HISS+SOC predicts that the (010) face of TiGa<sub>2</sub>F<sub>8</sub> (C2/m, No. 12) (3.4 Å thick film) has an ionization potential of 9.91 eV.

r²SCAN predicts that carbon substituting for oxygen (C<sub>O</sub>) in alpha-Ti<sub>2</sub>O<sub>3</sub> (1 in every 24 substituted) has a substitution energy E<sub>sub</sub> of 4.88 eV.

DFT-LDA predicts that Nb<sub>3</sub>V<sub>3</sub>CoRh (R3, No. 146) (remark: doubtful: it includes the strain energy of another functional's geometry) has a mixing energy relative to Nb<sub>6</sub>CoRh and V<sub>6</sub>CoRh in the Pm-3 structure of 40.60 meV/atom.

vdW-DF-C09 predicts that Mn₃AuN (Pm3̄m) (remark: not the ground state) has an average DOS within approximately ±0.4 eV of the Fermi level of 0.597 states/eV per atom, a spin polarization near the Fermi level of -9.16 % and a highest spin moment of any atom of 3.266 μ_B.

r2SCAN+rVV10 gives Cd substituting for Zn in MnZnTi2O6 (R3) (1 in 4) a M<sub>tot</sub> per cell of 20 μ_B and a highest spin moment of any atom of 4.241 μ_B.

GAM gives rhenium substituting for bismuth (Re<sub>Bi</sub>) in trirutile MgBi<sub>2</sub>O<sub>6</sub> (1 in every 8 substituted) (remark: doubtful: it includes the strain energy of another functional's geometry) a substitution energy E<sub>sub</sub> of -2.83 eV.

GGA-PBEsol predicts that the (100) surface of RbCl2 (I4/mmm) (6.7 Å film) has an ionization potential of 4.95 eV.

r²SCAN gives the (110) face of MgRuCoGe (F-43m, No. 216) (10.4 Å thick film) a mean distance to the closest neighbouring atom of 2.507 Å, a slab thickness between the outermost nuclei of 9.209 Å and a smallest interatomic separation of 2.437 Å.